Computed values

Crystal & Space group & Case & Theory & Remark & Result \\
\hline
Rh2CuGa & Fm-3m & - & DFT (r2SCAN) & - & D_calc 10.77 g/cc; decomposition energy ΔEd (compound minus competing phases) 18 meV/atom; cohesive energy (E_coh) 4.81 eV per atom; Fermi-level density of states 0.80 per eV per atom \\
−1 charge state of the NV defect in diamond & - & - & ΔSCF r2SCAN with transition dipole from the orbitals & - & radiative decay lifetime 21.1 ns \\
Tb2Ni2Ir2As3 & I-4m2 & (001) surface & RPBE & - & activation barrier Ea for N2(ads) dissociation calculated with the RPBE functional 2.71 eV; activation barrier Ea for dissociating gaseous N2 on the surface, calculated with the RPBE functional 2.45 eV; E_ads(dissociated N2, adjacent fragments, RPBE) 1.82 eV; RPBE energy of the N2 dissociation transition state relative to the gas-phase molecule and clean surface 2.45 eV; ΔE_ads of undissociated N2 at the RPBE level -0.26 eV \\
ZIF with zinc centers, bromine at ring sites 4 and 5, and hydrogen at site 2 & - & - & PBE perturbation theory with r2SCAN-D4 force constants & - & static dielectric constant εs 2.49 \\
double perovskite MgPb2TeO6 & R-3, rhombohedral & - & DFT (r2SCAN) & - & E_f -1.62 eV per atom \\
tetragonal OsLu2 & I4/mcm, tetragonal & - & DFT (PBE) & - & calculated electronic band gap 0.00 eV \\
triclinic Al4GeO18As4 & P1, triclinic & - & DFT (r2SCAN) & - & decomposition energy ΔEd (compound minus competing phases) 23 meV/atom \\
NdScTe3 & C2/c & - & DFT (r2SCAN) & 4f moments left out & net magnetic moment μ 0.00 μ_B/atom \\